{"formula": "LaPt3Si2", "sg": "C2/m, monoclinic", "xc": "r²SCAN", "Fermi-level density of states [per eV per atom]": 0.44}
{"formula": "Ta2NbSb", "sg": "P4_2/mmc, tetragonal", "xc": "r²SCAN", "Fermi-level density of states [per eV per atom]": 0.31}
{"formula": "TiNbS4", "sg": "P2/m", "xc": "r²SCAN+rVV10", "Fermi-level density of states [per eV per atom]": 0.38}
{"formula": "Ca3Rh4Ge13", "sg": "Pm-3n", "xc": "r²SCAN", "Fermi-level density of states [per eV per atom]": 0.38}
{"formula": "V2Co9Al", "sg": "P4/mmm", "xc": "r²SCAN", "Fermi-level density of states [per eV per atom]": 0.86}
{"formula": "SrPt2In4", "sg": "Pnma", "xc": "r²SCAN", "Fermi-level density of states [per eV per atom]": 0.40}
{"formula": "La2Ga3Ge4", "sg": "Cmce", "xc": "r²SCAN", "Fermi-level density of states [per eV per atom]": 0.25}
{"formula": "Hf2Ti4Sn3C3", "sg": "C2/c, monoclinic", "xc": "r²SCAN", "Fermi-level density of states [per eV per atom]": 0.42}
{"formula": "TiPd12Bi3", "sg": "P4/mmm, tetragonal", "xc": "r²SCAN", "Fermi-level density of states [per eV per atom]": 0.73}
{"formula": "Y2Ag", "sg": "Cmcm, orthorhombic", "xc": "r²SCAN", "Fermi-level density of states [per eV per atom]": 0.90}
{"formula": "PtCu5Au2", "sg": "I4/mmm, tetragonal", "xc": "r²SCAN", "Fermi-level density of states [per eV per atom]": 0.27}
{"formula": "ScCu5Ga2", "sg": "P4/mmm, tetragonal", "xc": "r²SCAN", "Fermi-level density of states [per eV per atom]": 0.27}
{"formula": "Ba2Ru4Ge3As", "sg": "Amm2, orthorhombic", "xc": "r²SCAN", "Fermi-level density of states [per eV per atom]": 0.52}
{"formula": "HfZr3Ag2", "sg": "P4mm", "xc": "r²SCAN", "Fermi-level density of states [per eV per atom]": 0.47}
{"formula": "MnNiAs2", "sg": "Pmn2_1, orthorhombic", "xc": "r²SCAN", "Fermi-level density of states [per eV per atom]": 0.44}
{"formula": "Cu3Sn", "sg": "R-3m, rhombohedral", "xc": "r²SCAN", "Fermi-level density of states [per eV per atom]": 0.26}